w-AlN, P substituting for Al (P_{Al}), charge state -2, Cs symmetry by HSE06 at r2SCAN's lattice => ⟨d(P–N)⟩ over 2 N neighbors of the defect P 1.833 Å